DFT results

Formula, Space group, System, Functional, Result
tetragonal Al1 Ga3 N4, I-42m, temperature: 300, "Boltzmann equation in PET-MAD, on a structure that the potential relaxed and DFT didn't", "fractional contribution of the wave-like channel to κ_ph at T = 300 K from the BTE using a machine-learning potential (MLP) 0.12 %; relative contribution of four-phonon processes to the scattering of heat-carrying modes at 300 K, from the Boltzmann transport equation with a machine-learned potential 2.7 %; thermal-conductivity-weighted median phonon mean free path at 300 K from the BTE with a machine-learning interatomic potential 364.9 nm; κ_ph(300 K) along a from Boltzmann transport with a machine-learned force field 121.73 W m-1 K-1; lattice thermal conductivity along the b axis at 300 K from the Boltzmann transport equation with a machine-learning potential 121.73 W m-1 K-1; c-axis phonon thermal conductivity κ_ph at T = 300 K (Boltzmann transport equation, MLFF) 115.68 W m-1 K-1"
monoclinic As7 P1 Sn6, C2, "temperature: 900, bands: hse06, carriers: holes, doping: 19", "AMSET without the carriers' screening of phonons (r2SCAN's bands fitted to HSE06's, with spin-orbit coupling)", "1/τ_POP (holes, pure crystal, 900 K) 39.4 per ps; p-type Seebeck coefficient S (10¹⁹ cm⁻³, 900 K, AMSET) 525 μV/K"
monoclinic barium bromate, C2/c, -, r²SCAN, calculated energy gap 4.88 eV
BaC6F, P63/mmc, -, r²SCAN, "smallest principal plasma frequency ħω_p 1.64 eV; E_p,mid/E_p,max of the three principal plasma energies 1; total solar absorptance of a smooth, flat surface 45 %; visible light transmittance of a film 10 nm thick 89 %; plasmonic quality factor −ε_1/ε_2 at 633 nm 1.26; R(633 nm) 53 %"
monoclinic S3 Se3 Zr2, Pm, -, r2SCAN+rVV10, ρ 4.67 g/cm3; E_hull (compound itself excluded from the hull) 50 meV/atom; cohesive energy of the solid 4.97 eV/atom
tetragonal Si1 Ti3, I-4, -, r²SCAN, ρ 4.38 g/cm3; cohesive energy of the solid 5.19 eV/atom; electronic DOS g(E_F) 0.897 per eV per atom
rhombohedral Ga1 Li2 Mg1, R-3m, -, r²SCAN, magnetic moment 0.00 μ_B/atom
monoclinic Ag1 Mg2 S4 Sc1, P2/m, -, r²SCAN, average volume per atom 18.4 Å^3/atom